Calculated properties

r²SCAN+rVV10 gives a neutral vacant S site in CdInPS (space group R3m) a vacancy-induced change in total magnetic moment of 0.00 μB. DFT-r2SCAN predicts that a neutral vacant N site in MgIn2GeN4 (space group I-42m) (remark: unsure) has a vacancy-induced change in total magnetic moment of 0.00 μB. DFT-r2SCAN predicts that a neutral vacant S site in pyrargyrite (silver thioantimonite) has a vacancy-induced change in total magnetic moment of 0.00 μB. DFT-r2SCAN gives a neutral Cu vacancy in Cu3GaS4 (space group I-42m) a vacancy-induced change in total magnetic moment of 0.00 μB. DFT-r2SCAN predicts that a neutral vacant C site in diniobium carbide (space group Fd-3m) has a vacancy-induced change in total magnetic moment of 0.00 μB. DFT-r2SCAN gives a neutral vacant N site in UHfZr2N4 (space group R3m) a vacancy-induced change in total magnetic moment of -0.20 μB. r²SCAN+rVV10 gives a neutral Zn vacancy in Na2ZnCl4 (space group Pnma) a vacancy-induced change in total magnetic moment of 0.00 μB. DFT-r2SCAN gives a neutral vacant O site in Sr4Ru2O9 (space group P321) a vacancy-induced change in total magnetic moment of 0.00 μB.